DFT results

DFT (r2SCAN) run on Ca5P8 [C2/m] finished: shear modulus G = 42 GPa, Young's modulus of elasticity = 100 GPa
DFT (r2SCAN) run on Cu2 Rh3 Sb1 [P-3m1] finished: shear modulus G = 61 GPa, Young's modulus of elasticity = 166 GPa